DFT results

## Bi1 Br1 Po1 in P3m1
optB88-vdW results
hole effective mass mh* harmonically averaged over directions: 0.462 m_0

## Au1 Hf4 Ni3 in Pm
hybrid DFT (HSE06) results
near-Fermi-level density of states (DOS, window half-width ≈ 0.2 eV): 0.434 states/eV per atom

## Ba1 Cu1 Te2 in P4/nmm, (001) in-plane biaxial strain of +1%
DFT-PBEsol results
atomic volume: 29.8 Å³ per atom

## Co3 Cu1 Ni2 in C2/m
EAM (force field) results
K0: 169 GPa

## Bi4 Cd2 Pb1 Si1 in I4̄2m
DFT (LDA) results
near-Fermi-level density of states (DOS, window half-width ≈ 0.2 eV): 0.362 states/eV per atom

## Ge1 O2 S2 Sr2 in C2/m
DFT-PBEsol results
formation enthalpy: -1.94 eV atom⁻¹

## Mn1 Ru3 V2 in P4/mmm
DFT (r2SCAN) results
remark: not the ground state
magnetic moment per atom: 0.79 Bohr magnetons per atom

## Pb2 S3 Se1 Sn2 in Cmmm, uniaxially strained by -0.5% along [001]
DFT (r2SCAN) results
strain energy: 0.132 meV atom⁻¹
uniaxial tensile stress (negative in compression): -0.322 GPa

## β-As2Te3 in R-3m, +2.25% biaxial strain in the (0001) plane
HSE06+D3 results
calculated direct gap Eg,dir: 0.257 eV
strain energy: 7.844 meV atom⁻¹
mean in-plane stress (negative in compression): 2.001 GPa
measured: unstrained As2Te3 (C2/m): band gap 1.0 eV (298 K)

## C₂₂H₁₀Cl₄N₂ in P1̄, P = 6 GPa
HSE06+D3 results
calculated band gap Eg: 1.95 eV

## Hf3 S1 in P6₃22
SevenNet-0 (machine-learned potential) results
remark: doubtful: it relaxed to a cell whose proportions differ from the given one's by over 8%
elastic stiffness constant C11: 115.3 GPa
elastic stiffness constant C12: 142.3 GPa
elastic stiffness constant C13: 112.8 GPa
elastic stiffness constant C33: 195.8 GPa
elastic stiffness constant C44: 19.81 GPa

## Ca2 Ge3 Mg1 Pt4 in P4̄m2
HISS results
near-Fermi-level density of states (DOS, window half-width ≈ 0.2 eV): 0.434 states/eV per atom